{"compound": "tungsten on the gallium site with added fluorine near the interface of a-Al2O3 on a-InGaZnO4", "system": "0.5 Å deep in a-InGaZnO4, measured from interface 1", "method": "HISS", "remark": "one site in one model; includes a wider rearrangement of the stack; not checked against measurements", "ΔE_pass relative to F2 molecules, EF at mid-gap of a-InGaZnO4 (negative = exothermic) [eV]": -1.74, "ΔE of the reaction defect + HF → passivated defect + 1/2 H2 at EF = midgap of amorphous InGaZnO4 (ΔE < 0 exothermic) [eV]": 1.30}
{"compound": "O vacancy with 2 added F atoms near the amorphous SiO2/amorphous InGaZnO4 interface", "system": "1.3 Å deep in a-InGaZnO4, measured from interface 1", "method": "hybrid DFT (HSE06)", "remark": "one site in one model; a lower structure may be missing; not checked against measurements", "ΔE_pass relative to F2 molecules, EF at mid-gap of a-InGaZnO4 (negative = exothermic) [eV]": -4.66, "ΔE_rxn for passivation from 2 HF releasing H2 (exothermic negative), at mid-gap EF of amorphous InGaZnO4 [eV]": 1.15}